DFT results

According to r2SCAN+rVV10, SiH2I2 adsorbed on Ru(0001) bearing a monolayer H overlayer in fcc hollows (adsorbed without dissociation, 0.99/nm²) has a shortest adsorbate-surface I(ads)···Ru(surf) contact (non-bonded) of 4.11 Å, a largest Δr(Si–H) upon adsorption of 0.004 Å and a largest Δr(I–Si) upon adsorption of 0.004 Å.